Simulation summary

the aqueous cleavage of the Si-O bond of SiF3-OZr(OH)3 (a cluster model of a silicate of Zr) by F⁻, 3 further explicit waters, etchant at 1 mol/L, associative path by LC-ωPBE-D3(BJ)/SMD//B3LYP-D4 (remark: this method missed its lab check; includes the metal's uptake of water; the metal may hold too few waters; forms with a further bridge, which can be much lower, were left out) => ΔG(INT3, adduct) vs. separated reactants at 25 °C -53.4 kJ mol⁻¹, relative Gibbs energy of TS4 (Si-O bond breaking, 25 °C, separated reactants set to zero) -9.1 kJ mol⁻¹, product-complex free energy at 25 °C, referenced to the free reactants -28.9 kJ mol⁻¹
the aqueous cleavage of the Si-O bond of Si(OSiH3)2F-OSiH3 (a cluster model of SiO2) by water (helped by F⁻), 3 further explicit waters, etchant at 1 mol/L, associative path by PBE0-D3(BJ)/SMD//B3LYP-D4 (remark: this method missed its lab check) => ΔG(INT3, adduct) vs. separated reactants at 25 °C 54.7 kJ mol⁻¹
wet-etch scission of the Si-N bond in the silicon oxynitride cluster Si(OSiH$_{3}$)$_{2}$(NH$_{2}$)-NHSiH$_{3}$ by HF plus H$_{3}$PO$_{4}$, associative reaction path, 1 M etchant as a preformed complex, 3 added explicit waters by PBE0-D3(BJ)/SMD//B3LYP-D4 (remark: this method missed its lab check) => ΔG(INT3, adduct) vs. separated reactants at 25 °C -67.9 kJ mol⁻¹, relative Gibbs energy of TS4 (Si-O bond breaking, 25 °C, separated reactants set to zero) -13.4 kJ mol⁻¹, free energy of the adduct INT4 relative to the isolated reactants at 25 °C -26.7 kJ mol⁻¹, Gibbs energy of the fifth transition state relative to the separated reactants (Si-O forms, 25 °C) 3.2 kJ/mol, ΔG(INT5, adduct) at 25 °C relative to separated reactants -41.2 kJ mol⁻¹, Gibbs free energy of intermediate 6 (adduct) relative to the separated reactants at 25 °C -51.2 kJ mol⁻¹